With r²SCAN, we obtain for Ho2O5PdSr in P4/mbm an enthalpy of formation of -3.0 eV per atom.